Simulation summary

When Gd4C2H2Se (R-3m) is calculated with r2SCAN meta-GGA, the volume is 17 Å³/atom.
When F7FePb (C2/m) is calculated with r2SCAN+U, the volume is 13 Å³/atom.